{"compound": "α-quartz SiO2", "space_group": "P3221", "system": "interstitial F, charge 0, spin 1/2, about C1 symmetry, nucleus: O with 2 Si at 1.68 to 2.04 Å, with the most spin", "method": "HSE06", "principal component of A(¹⁷O) with the smallest absolute value [MHz]": 73.9, "intermediate-magnitude principal value of the ¹⁷O hyperfine tensor [MHz]": 75.0, "¹⁷O A-tensor eigenvalue of largest magnitude [MHz]": -303, "A_iso^core(¹⁷O) [MHz]": 106}